First-principles data

According to HISS+SOC, an atomically thin sheet of Na2H6PtO6 (P-3, trigonal) (1 layer) has a conduction band minimum below the vacuum level of 0.89 eV.
At the DFT (PBEsol) level, a neutral Zn vacancy in RuCu3Zn4 (P4/mmm) (32-atom cell, from the pure elements) shows an E_form of 1.56 eV.
At the DFT (PBEsol) level, As substituting for O (next to 1 V) in FeVO4 (Imma) (1 in 16) (remark: doubtful: the moment doesn't fit the electron count, so bands are partly filled on this k-mesh) shows a cell spin magnetic moment of 2.615 μ_B and a maximum local spin moment of 3.290 μ_B.
According to DFT (r2SCAN), the (11-20) surface of LaNiSb (P63/mmc) (8.7 Å film) has a conduction band minimum below the vacuum level of 3.61 eV.
According to PET-OMat-S (machine-learned potential), the (10-10) surface of intermetallic MgCu3Zn2 (P6_3/mmc, hexagonal) (3.6 Å film) has a surface formation energy of 1.26 J m-2.
At the DFT (r2SCAN) level, PtPdV6Si4 (platinum palladium vanadium silicide) (Pm, monoclinic) shows an E_form of -0.45 eV atom⁻¹.
At the DFT (PBEsol) level, the (100) surface of Ta6WMo (I4/mmm) (9.1 Å film) shows a calculated E_gap of 0.00 eV.
At the hybrid DFT (HSE06) level, intermetallic TiNb2Ru6Al3 (Immm, orthorhombic) (remark: doubtful: it includes the strain energy of another functional's geometry) shows an E_form of -0.96 eV atom⁻¹.
According to GAM, Sr4PbS5 (I4/mmm) has a mean atomic volume of 28.4 Å³/atom.
According to GAM, a (001) film of ZnWO4 (about 8 Å thick ({101} on the underlying tetragonal axes), with S for the outermost O) has an IP of 6.69 eV.
At the DFT (r2SCAN) level, LaBiFe2O6 (lanthanum bismuth iron oxide) (R32, rhombohedral) shows a magnetic moment of 0.99 μ_B/atom.
At the PET-OMAD-S (machine-learned potential) level, the (100) surface of CsBeF3 (cesium beryllium fluoride) (P2_12_12_1, orthorhombic) (9.6 Å film) shows a surface formation energy of 0.26 J m-2.